Simulation summary

| Crystal | Space group | Theory | Magnetic moment [μ_B/atom] |
|---|---|---|---|
| Cu2ReBr6 | R-3, No. 148 | rev-vdW-DF2 | 0.33 |